Simulation summary

HfSiC2 (R3m) (ε_biax = +1.5% in the (0001) plane) was studied in DFT (PBE), where its static dielectric constant κ equals 16.5.

A-type La2O3 (ε_biax = +1% in the (0001) plane) was studied in DFT (PBE), where its static dielectric constant κ equals 32.7. In the lab, unstrained La2O3 (P-3m1) shows a static permittivity of 30 (approximate).

ZnSe (P63mc) (on the lattice of ZnS) was studied in DFT (PBE), where its static dielectric constant κ equals 8.7. Measurements on unstrained ZnSe (F-43m) find a static permittivity of 9.1 (unclamped).

Within DFT (PBE), Ge3Si3N8 (P-6) is found to have a static dielectric constant κ of 9.2.

Within DFT (PBEsol), Al3PAs2 (P3m1) (at a pressure of 1 GPa) is found to have a static dielectric constant κ of 11.1.

RbF (P6_3/mmc) was studied in DFT (PBE), where its static dielectric constant κ equals 4.9. In experiments on RbF (Fm-3m), the static permittivity is 6.5 (table mostly at 300 K).

orthorhombic tridymite (SiO2) (C222_1) was studied in DFT (PBEsol), where its static dielectric constant κ equals 4.0. When SiO2 (amorphous, fused silica) is measured, the static permittivity is 3.78.

matlockite-type SrFI was studied in DFT (PBEsol), where its static dielectric constant κ equals 7.8.